First-principles data

SiO2/Si(001) (biaxial strain: 1.5%, compressive), Si atom (bonded to 1 H at 1.70 Å and 4 Si at 2.32 to 2.46 Å; bonded to the added H; 7.9 Å into the Si from the interface) at interstitial H (charge -1; 9.0 Å into the Si from the interface) in a stack / HSE06 (remark: one small model of the interface) / IAO partial charge on Si in the ground state 0.08 e